First-principles data

| formula | symmetry | functional | result |
|---|---|---|---|
| La4YGa5 | P4/mmm | r2SCAN | elastic modulus c11 80.5 GPa; elastic modulus c12 45.1 GPa; elastic modulus c13 50.2 GPa; elastic modulus c33 76.8 GPa; elastic modulus c44 42.5 GPa; elastic modulus c66 48.1 GPa |
| C12H12F6N4Si | P-1 | r²SCAN+rVV10 | elastic modulus c44 10.9 GPa; elastic modulus c55 23.0 GPa; elastic modulus c66 14.1 GPa; elastic modulus c14 -15.1 GPa; elastic modulus c15 -25.4 GPa; elastic modulus c16 20.9 GPa |
| La2AgAl2 | C2/m | r2SCAN | elastic modulus c11 76.8 GPa; elastic modulus c12 44.1 GPa; elastic modulus c13 32.2 GPa; elastic modulus c22 102 GPa; elastic modulus c23 32.2 GPa; elastic modulus c33 73.9 GPa |
| spinel Dy2CdS4 | - | r²SCAN+rVV10 | elastic modulus c11 92.5 GPa; elastic modulus c12 61.2 GPa; elastic modulus c44 30.8 GPa |
| Y6Ir5Cu | Immm | r2SCAN | elastic modulus c11 198 GPa; elastic modulus c12 99.0 GPa; elastic modulus c13 88.5 GPa; elastic modulus c22 176 GPa; elastic modulus c23 96.8 GPa; elastic modulus c33 200 GPa |
| Ca2Cu3Si | Cm | r2SCAN | elastic modulus c46 9.2 GPa |
| ordered Ba0.5Sr0.5RuSi | P4mm | r²SCAN+rVV10 | elastic modulus c11 124 GPa; elastic modulus c12 34.7 GPa; elastic modulus c13 9.3 GPa; elastic modulus c33 13.2 GPa; elastic modulus c44 11.2 GPa; elastic modulus c66 63.0 GPa |
| Ti2AsN | R3m | r2SCAN | elastic modulus c11 333 GPa; elastic modulus c12 95.7 GPa; elastic modulus c13 125 GPa; elastic modulus c33 374 GPa; elastic modulus c44 148 GPa; elastic modulus c14 -0.2 GPa |
| Sc6Rh2Al | Immm | r2SCAN | elastic modulus c11 118 GPa; elastic modulus c12 62.6 GPa; elastic modulus c13 58.6 GPa; elastic modulus c22 131 GPa; elastic modulus c23 61.5 GPa; elastic modulus c33 137 GPa |
| Hg3Te2IBr | C2/m | r²SCAN+rVV10 | elastic modulus c44 11.6 GPa; elastic modulus c55 11.3 GPa; elastic modulus c66 9.4 GPa; elastic modulus c15 0.2 GPa; elastic modulus c25 0.2 GPa; elastic modulus c35 -1.6 GPa |
| LiCo6P4 | P-6m2 | r2SCAN | elastic modulus c11 389 GPa; elastic modulus c12 120 GPa; elastic modulus c13 141 GPa; elastic modulus c33 311 GPa; elastic modulus c44 100 GPa |
| HfIrAl | Pnma | r2SCAN | elastic modulus c44 80.3 GPa; elastic modulus c55 8.0 GPa; elastic modulus c66 65.3 GPa |
| La4V5Si4O22 | P-1 | r²SCAN+U | elastic modulus c24 2.0 GPa; elastic modulus c25 2.7 GPa; elastic modulus c26 1.7 GPa; elastic modulus c34 1.6 GPa; elastic modulus c35 0.5 GPa; elastic modulus c36 -0.8 GPa |
| NbP3O9 | Cc | r2SCAN | elastic modulus c44 30.3 GPa; elastic modulus c55 32.7 GPa; elastic modulus c66 33.1 GPa; elastic modulus c15 -13.3 GPa; elastic modulus c25 -1.8 GPa; elastic modulus c35 9.4 GPa |
| C16H6F10N2 | P-1 | r²SCAN+rVV10 | elastic modulus c24 -3.7 GPa; elastic modulus c25 -0.8 GPa; elastic modulus c26 5.5 GPa; elastic modulus c34 -5.1 GPa; elastic modulus c35 -1.2 GPa; elastic modulus c36 2.1 GPa |
| Sr2RhIr3 | R-3m | r2SCAN | elastic modulus c11 235 GPa; elastic modulus c12 126 GPa; elastic modulus c13 102 GPa; elastic modulus c33 214 GPa; elastic modulus c44 57.6 GPa; elastic modulus c14 7.1 GPa |
| Sr2P4O12·6H2O | P-1 | r2SCAN | elastic modulus c45 1.4 GPa; elastic modulus c46 2.1 GPa; elastic modulus c56 -3.0 GPa |
| Na3DyCl6 | P21/c | r²SCAN+rVV10 | elastic modulus c44 11.1 GPa; elastic modulus c55 9.3 GPa; elastic modulus c66 15.5 GPa; elastic modulus c15 -1.1 GPa; elastic modulus c25 0.2 GPa; elastic modulus c35 3.4 GPa |
| PuOsB2 | Pnma | r2SCAN | elastic modulus c11 352 GPa; elastic modulus c12 105 GPa; elastic modulus c13 157 GPa; elastic modulus c22 433 GPa; elastic modulus c23 137 GPa; elastic modulus c33 397 GPa |
| RbBaAsS4 | P2_1/m | r²SCAN+rVV10 | elastic modulus c46 -1.8 GPa |
| La2Ir3Ge5 | Ibam | r2SCAN | elastic modulus c44 78.9 GPa; elastic modulus c55 54.8 GPa; elastic modulus c66 76.4 GPa |
| SrCa3V4O12 | Pm | r²SCAN+U | elastic modulus c46 -0.6 GPa |
| InIr2O6 | P2_1/m | r2SCAN | elastic modulus c44 107 GPa; elastic modulus c55 92.7 GPa; elastic modulus c66 99.9 GPa; elastic modulus c15 0.8 GPa; elastic modulus c25 6.3 GPa; elastic modulus c35 -4.9 GPa |
| TaTe5 | Cmcm | r²SCAN+rVV10 | elastic modulus c44 2.4 GPa; elastic modulus c55 16.5 GPa; elastic modulus c66 9.8 GPa |
| Ba2Zr7O16 | R-3 | r2SCAN | elastic modulus c11 282 GPa; elastic modulus c12 137 GPa; elastic modulus c13 125 GPa; elastic modulus c33 341 GPa; elastic modulus c44 97.1 GPa; elastic modulus c14 1.5 GPa |
| Tl2Mg(SO4)2·6H2O | P21/c | r2SCAN | elastic modulus c11 37.7 GPa; elastic modulus c12 21.0 GPa; elastic modulus c13 22.9 GPa; elastic modulus c22 46.0 GPa; elastic modulus c23 15.5 GPa; elastic modulus c33 44.8 GPa |
| Na2SnO3 | C2/c | r2SCAN | elastic modulus c44 45.3 GPa; elastic modulus c55 44.1 GPa; elastic modulus c66 76.4 GPa; elastic modulus c15 -0.4 GPa; elastic modulus c25 3.0 GPa; elastic modulus c35 1.2 GPa |
| LiEuGe2 | Pnma | r2SCAN | elastic modulus c44 42.8 GPa; elastic modulus c55 35.3 GPa; elastic modulus c66 49.0 GPa |
| Ca2MgPt2Sn3 | Cm | r2SCAN | elastic modulus c11 111 GPa; elastic modulus c12 45.6 GPa; elastic modulus c13 43.5 GPa; elastic modulus c22 130 GPa; elastic modulus c23 74.7 GPa; elastic modulus c33 105 GPa |
| ZnFe(CO3)2 | P-1 | r²SCAN+U | elastic modulus c24 14.9 GPa; elastic modulus c25 0.0 GPa; elastic modulus c26 8.1 GPa; elastic modulus c34 -2.5 GPa; elastic modulus c35 -1.2 GPa; elastic modulus c36 1.2 GPa |
| axinite-(Fe) (Ca2FeAl2HSi4BO16) | - | r²SCAN+U | elastic modulus c24 17.3 GPa; elastic modulus c25 0.5 GPa; elastic modulus c26 4.2 GPa; elastic modulus c34 4.1 GPa; elastic modulus c35 5.4 GPa; elastic modulus c36 -0.4 GPa |
| Zr3SbN | Cmcm | r2SCAN | elastic modulus c11 224 GPa; elastic modulus c12 107 GPa; elastic modulus c13 121 GPa; elastic modulus c22 179 GPa; elastic modulus c23 123 GPa; elastic modulus c33 276 GPa |